Computed values

gas-phase dissociation TaCl4(OSiMe3) → TaCl4 + OSiMe3 by PBE0-D3(BJ)//ωB97X-D3(BJ) (remark: not checked against measurements) => bond strength (BDE, 0 K) 4.82 eV
TiN (titanium mononitride) (Fm-3m, No. 225), in shear on (111) along [-1-12], other stresses relaxed by RPBE (remark: past the first instability in r2SCAN) => true shear stress at a shear strain of 17.5% 24.5 GPa, true shear stress at a shear strain of 21% 25.9 GPa, true shear stress at a shear strain of 24.5% 26.0 GPa, true shear stress at a shear strain of 28% 25.1 GPa
GaN (P63mc), wurtzite structure, under a constant hydrostatic tension of 2 GPa, in tension along [0001], other stresses relaxed, stress and strain counted from the hydrostatic state by r²SCAN => [2-1-10] lateral strain at a longitudinal tensile strain of 1% -0.2 %, [2-1-10] lateral strain at a longitudinal tensile strain of 2.5% -0.4 %, [2-1-10] lateral strain at a longitudinal tensile strain of 5% -0.7 %, [2-1-10] lateral strain at a longitudinal tensile strain of 7.5% -1.0 %, [2-1-10] lateral strain at a longitudinal tensile strain of 10% -1.1 %, [2-1-10] lateral strain at a longitudinal tensile strain of 12.5% -1.2 %
the reaction SiBrCl2* → SiBrCl* + Cl* on Si-terminated TaSi2(10-12) by RPBE//rev-vdW-DF2 => ETS − EIS, with the adsorbed reactant as initial state 0.03 eV